Calculations on orthorhombic indium bismuthide(0 1 0) surface (space group Pmmn, No. 59) (16.9 Å thick layer) with r²SCAN yield a work function of 4.01 eV.

With HSE, we obtain for rhombohedral TaW2Mo2(10-11) surface (space group R-3m, No. 166) (11.2 Å thick layer) a work function of 3.63 eV.

With PBEsol+D3(BJ), we obtain for the (0001) surface of Cu3In (space group P63/mmc) (6.4 Å film) a work function of 4.61 eV.

With TASK, we obtain for tetragonal Sr2MgAu(1 1 0) surface (space group P4/mmm, No. 123) (10.8 Å thick layer) a work function of 1.82 eV.

Calculations on tetragonal TiTa4W5(1 1 0) surface (space group P4/mmm, No. 123) (6.8 Å thick layer) with HSE yield a work function of 4.96 eV.

With HSE, we obtain for tetragonal Fe5GaAl4(1 1 0) surface (space group P4/mmm, No. 123) (4.0 Å thick layer) (remark: doubtful) a work function of 4.41 eV.

Calculations on the (110) surface of LaRhP (space group I41md) (5.8 Å film) with r²SCAN yield a work function of 3.27 eV.

Calculations on rhombohedral BaRhPd2Ga4(11-20) surface (space group R-3m, No. 166) (6.4 Å thick layer) with vdW-DF-cx yield a work function of 3.50 eV.

Calculations on the (100) surface of CaScTiPt2 (space group I-4m2) (8.7 Å film) with r2SCAN+SOC yield a work function of 3.42 eV.

With r²SCAN, we obtain for hexagonal Pd3Cu(10-10) surface (space group P63/mmc, No. 194) (9.3 Å thick layer) a work function of 5.03 eV.

With HISS, we obtain for tetragonal ScPd7As2(1 0 0) surface (space group I4/mmm, No. 139) (4.0 Å thick layer) a work function of 4.45 eV.

Calculations on the (0001) surface of Ni3AuSb8 (space group R-3) (3.6 Å film) with r2SCAN+rVV10 yield a work function of 4.35 eV.

With AM05, we obtain for trigonal Hf2CoCuGe2(11-20) surface (space group P3m1, No. 156) (8.1 Å thick layer) a work function of 4.01 eV.

Calculations on the (001) surface of VNiGe (space group Pnma) (7.0 Å film) with OFR2 yield a work function of 4.44 eV.

With r²SCAN, we obtain for tetragonal Zr4CN3(1 1 0) surface (space group P4/mmm, No. 123) (11.5 Å thick layer) a work function of 2.36 eV.

With r²SCAN, we obtain for a (110) film of ScPt2In (about 9 Å thick, with Mg for the outermost In) a work function of 4.03 eV.

With LDA, we obtain for tetragonal CaIrSn3(1 0 0) surface (space group I4mm, No. 107) (9.5 Å thick layer) a work function of 4.04 eV.

Calculations on cubic HfRu2Ge(1 1 0) surface (space group Fm-3m, No. 225) (8.8 Å thick layer) with r²SCAN yield a work function of 4.18 eV.

With GGA-PBEsol, we obtain for tetragonal UAsS(0 0 1) surface (space group P4/nmm, No. 129) (7.9 Å thick layer) a work function of 3.73 eV.

Calculations on hexagonal PdNi5(11-20) surface (space group P-6m2, No. 187) (7.6 Å thick layer) with HSE yield a work function of 4.39 eV.

Calculations on the (100) surface of Sr3Cr2O8 (space group C2) (8.6 Å film) with GGA-PBEsol yield a work function of 3.44 eV.

Calculations on tetragonal Ti4TaFe5(1 1 0) surface (space group P4/mmm, No. 123) (4.2 Å thick layer) with GGA-PBEsol yield a work function of 4.25 eV.

Calculations on a (100) thin film of CaZn2GaSi (film thickness ~8 Å, plane indexed on the ordered lattice) with OFR2 yield a work function of 3.96 eV.

With optB86b-vdW, we obtain for a free-standing 2D crystal of trigonal TaFeTe2 (space group P3m1, No. 156) (number of layers: 1) (remark: doubtful) a work function of 4.50 eV.

Calculations on rhombohedral PdAu2(10-11) surface (space group R-3m, No. 166) (13.5 Å thick layer) with BEEF-vdW yield a work function of 5.29 eV.

With HSE, we obtain for tetragonal Ti2Nb5Mo(1 0 0) surface (space group I4/mmm, No. 139) (11.4 Å thick layer) a work function of 4.68 eV.

Calculations on tetragonal Ta3Ge2(1 0 0) surface (space group P4/mbm, No. 127) (3.4 Å thick layer) with optPBE-vdW yield a work function of 4.60 eV.

With r²SCAN, we obtain for tetragonal Ni3Sn(1 0 0) surface (space group I4/mmm, No. 139) (3.8 Å thick layer) a work function of 4.62 eV.

Calculations on tetragonal SrIn8(1 0 0) surface (space group I4/mmm, No. 139) (19.6 Å thick layer) with r2SCAN+D4 (remark: doubtful: the cells may differ in a second way, such as a distortion that only some of them made, so their differences needn't come from the stated change) yield a work function of 3.94 eV.

Calculations on the (100) surface of MoNiSi (space group Pnma) (11.9 Å film) with SOGGA yield a work function of 4.81 eV.

Calculations on tetragonal TiTa2Ru5Al2(1 0 1) surface (space group P4/mmm, No. 123) (12.1 Å thick layer) with GGA-PBEsol yield a work function of 4.07 eV.

With r²SCAN, we obtain for the (110) surface of half-Heusler MgPdSb (space group F-43m) (11.1 Å film) a work function of 4.37 eV.